DFT results

[r2SCAN] amorphous indium zinc oxide with an atomic In:Zn ratio of 5:1, O atom (neighbours In at 2.15 Å (which has 5 O), In at 2.19 Å (6 O), In at 2.19 Å (6 O), In at 2.38 Å (6 O); 3.39 Å from the defect) at an O vacancy holding one H (charge +1; as H on metal; the missing O was bonded to 2 In and 1 Zn; nearest metals Zn at 1.9 Å, In at 2.2 Å, In at 2.6 Å, Zn at 2.7 Å and In at 3.3 Å) (remark: such values missed their lab check; a learned potential made the glass; includes a lasting rearrangement of the glass): C_Q(¹⁷O) = -1.75 MHz, η_Q = 0.19
[r2SCAN] amorphous mixed oxide of indium, gallium and zinc in the atomic proportions 3:2:1, O atom (bonded to 3 In and 1 Ga; 3.70 Å from the defect) at interstitial H (charge +1; as a hydroxyl; nearest metals Ga at 2.5 Å, In at 2.6 Å, Ga at 2.6 Å, In at 2.7 Å and In at 2.8 Å) (remark: such values missed their lab check; a learned potential made the glass): C_Q(¹⁷O) = 1.57 MHz, η_Q = 0.88
[LAK on r2SCAN geometries] amorphous indium gallium oxide with an atomic In:Ga ratio of 1:5, O atom (bonded to 1 In and 2 Ga at 1.86 to 2.09 Å), pristine structure from quench run 4 (remark: such values missed their lab check; a learned potential made the glass): C_Q(¹⁷O) = 4.81 MHz
[HSE06 on r2SCAN geometries] amorphous In-Ga oxide (In:Ga = 3:1), O atom (bonded to 4 In; 3.59 Å from the defect) at an O vacancy holding two H (charge +2; as one H on metal and a hydroxyl; the missing O was bonded to 3 In and 1 Ga; nearest metals Ga at 2.0 Å, In at 2.1 Å, In at 2.2 Å, In at 2.4 Å and In at 3.6 Å) (remark: such values missed their lab check; a learned potential made the glass; the sign means little, as η is near 1): C_Q(¹⁷O) = 2.71 MHz
[r2SCAN] amorphous mixed oxide of indium, gallium and zinc in the atomic proportions 2:3:1, O atom (bonded to 3 In and 1 Ga; 2.67 Å from the defect) at an O vacancy holding one H (charge +1; as H on metal; the missing O was bonded to 2 In and 2 Ga; nearest metals Ga at 1.9 Å, In at 2.3 Å, Ga at 2.5 Å, In at 2.8 Å and Ga at 3.6 Å) (remark: such values missed their lab check; a learned potential made the glass): C_Q(¹⁷O) = -1.67 MHz, η_Q = 0.72
[r2SCAN] amorphous gallium zinc oxide with an atomic Ga:Zn ratio of 5:1, O atom (bonded to 3 Ga; 3.83 Å from the defect) at an O vacancy (charge +2; the missing O was bonded to 3 Ga; nearest metals Ga at 2.0 Å, Ga at 2.1 Å, Ga at 2.7 Å, Ga at 2.7 Å and Zn at 3.2 Å) (remark: such values missed their lab check; a learned potential made the glass): C_Q(¹⁷O) = 4.58 MHz, η_Q = 0.38
[r2SCAN] amorphous indium zinc oxide with an atomic In:Zn ratio of 1:2, O atom (bonded to 1 In and 3 Zn; 2.60 Å from the defect) at interstitial H (charge -1; as a hydroxyl; nearest metals Zn at 2.5 Å, Zn at 2.7 Å, In at 2.8 Å, Zn at 2.8 Å and In at 3.1 Å) (remark: such values missed their lab check; a learned potential made the glass; it may ionize in a larger cell; metals trap two of the electrons, and in HSE06 such forms are almost never as stable as charge +1; includes a lasting rearrangement of the glass): C_Q(¹⁷O) = 4.35 MHz, η_Q = 0.20
[HSE06 on r2SCAN geometries] amorphous mixed oxide of indium, gallium and zinc in the atomic proportions 3:1:1, O atom (bonded to 4 In; 3.12 Å from the defect) at interstitial H (charge -1; as a hydroxyl; nearest metals Ga at 2.4 Å, In at 2.5 Å, In at 2.6 Å, Ga at 2.9 Å and In at 3.1 Å) (remark: such values missed their lab check; a learned potential made the glass; it may ionize in a larger cell; metals trap two of the electrons, and in HSE06 such forms are almost never as stable as charge +1; includes a lasting rearrangement of the glass; the sign means little, as η is near 1): C_Q(¹⁷O) = -1.34 MHz
[r2SCAN] melt-quenched amorphous InGaZnO4 (quench rate 3 K/ps), O atom (bonded to 1 In, 1 Ga and 1 Zn; 3.25 Å from the defect) at an O vacancy (charge +2; the missing O was bonded to 1 In, 1 Ga and 1 Zn; nearest metals In at 2.1 Å, Ga at 2.4 Å, Zn at 2.7 Å, Ga at 3.6 Å and Ga at 3.7 Å) (remark: such values missed their lab check; a learned potential made the glass; includes a lasting rearrangement of the glass): C_Q(¹⁷O) = -5.07 MHz, η_Q = 0.84
[r2SCAN] amorphous mixed oxide of indium, gallium and zinc in the atomic proportions 1:3:6, O atom (bonded to 1 In, 1 Ga and 1 Zn; to 1 In, 2 Ga and 1 Zn without the defect; 3.02 Å from the defect) at interstitial H (charge +1; as a hydroxyl; nearest metals Zn at 2.4 Å, Zn at 2.4 Å, Zn at 2.5 Å, Ga at 2.6 Å and Zn at 2.6 Å) (remark: such values missed their lab check; a learned potential made the glass): C_Q(¹⁷O) = 4.05 MHz, η_Q = 0.81
[LAK on r2SCAN geometries] amorphous indium gallium oxide with an atomic In:Ga ratio of 1:2, O atom (bonded to 1 In and 2 Ga at 1.81 to 2.08 Å), pristine structure from quench run 8 (remark: such values missed their lab check; a learned potential made the glass): C_Q(¹⁷O) = 4.30 MHz
[LAK on r2SCAN geometries] amorphous mixed oxide of indium, gallium and zinc in the atomic proportions 1:4:1, O atom (bonded to 1 In, 1 Ga and 1 Zn; 3.29 Å from the defect) at an O vacancy (charge 0; the missing O was bonded to 1 In, 2 Ga and 1 Zn; nearest metals Ga at 1.5 Å, Zn at 1.8 Å, In at 2.3 Å, Ga at 2.8 Å and Zn at 3.1 Å) (remark: such values missed their lab check; a learned potential made the glass): C_Q(¹⁷O) = 4.10 MHz
[r2SCAN with semicore states] amorphous In-Ga oxide (In:Ga = 2:1), O atom (bonded to 3 In and 1 Ga at 1.89 to 2.32 Å), defect-free, quenched sample 3 (remark: such values missed their lab check; a learned potential made the glass): C_Q(¹⁷O) = 2.53 MHz
[r2SCAN] amorphous mixed oxide of indium, gallium and zinc in the atomic proportions 4:1:1, O atom (bonded to 3 In; 3.00 Å from the defect) at an O vacancy (charge +2; the missing O was bonded to 2 In and 1 Zn; nearest metals In at 2.3 Å, Zn at 2.4 Å, In at 2.6 Å, Zn at 2.9 Å and In at 3.1 Å) (remark: such values missed their lab check; a learned potential made the glass): C_Q(¹⁷O) = 6.34 MHz, η_Q = 0.20
[LAK on r2SCAN geometries] amorphous indium zinc oxide with an atomic In:Zn ratio of 1:5, O atom (bonded to 1 In and 3 Zn at 1.97 to 2.18 Å) (the higher in coupling of 2 such), pristine structure from quench run 3 (remark: such values missed their lab check; a learned potential made the glass): C_Q(¹⁷O) = 1.60 MHz
[HSE06 on r2SCAN geometries] amorphous Ga-Zn oxide (Ga:Zn = 1:1), O atom (bonded to 3 Ga; 2.75 Å from the defect) at interstitial H (charge -1; as H on metal; nearest metals Ga at 1.5 Å, Zn at 2.8 Å, Zn at 2.9 Å, Ga at 3.1 Å and Ga at 3.2 Å) (remark: such values missed their lab check; a learned potential made the glass; usually not the lowest form at this charge): C_Q(¹⁷O) = 6.19 MHz
[HSE06 on r2SCAN geometries] amorphous Ga-Zn oxide (Ga:Zn = 1:2), O atom (bonded to 1 Ga and 2 Zn; 2.82 Å from the defect) at an O vacancy holding one H (charge -1; as H on metal; the missing O was bonded to 3 Ga; nearest metals Ga at 1.5 Å, Ga at 1.9 Å, Ga at 2.0 Å, Zn at 2.5 Å and Zn at 3.4 Å) (remark: such values missed their lab check; a learned potential made the glass; it may ionize in a larger cell; metals trap two of the electrons, and in HSE06 such forms are almost never as stable as charge +1): C_Q(¹⁷O) = 4.30 MHz
[HSE06 on r2SCAN geometries] amorphous gallium zinc oxide with an atomic Ga:Zn ratio of 2:1, O atom (bonded to 3 Ga; 3.09 Å from the defect) at interstitial H (charge +1; as a hydroxyl; nearest metals Ga at 2.3 Å, Zn at 2.5 Å, Zn at 2.5 Å, Ga at 2.9 Å and Ga at 3.1 Å) (remark: such values missed their lab check; a learned potential made the glass): C_Q(¹⁷O) = 6.34 MHz
[r2SCAN with semicore states] amorphous indium zinc oxide with an atomic In:Zn ratio of 2:1, O atom (bonded to 3 In and 1 Zn at 1.98 to 2.22 Å), pristine structure from quench run 4 (remark: such values missed their lab check; a learned potential made the glass): C_Q(¹⁷O) = 0.61 MHz
[LAK on r2SCAN geometries] amorphous mixed oxide of indium, gallium and zinc in the atomic proportions 2:1:3, O atom (bonded to 1 In and 3 Zn; 1.58 Å from the defect) at an O vacancy with one H 3.7 Å away (charge +1; as H on metal; the missing O was bonded to 3 In and 2 Zn; the metals nearest to the vacant site are Zn at 2.2 Å, In at 2.2 Å, In at 2.3 Å, In at 2.5 Å and Zn at 2.5 Å) (remark: such values missed their lab check; a learned potential made the glass): C_Q(¹⁷O) = -3.12 MHz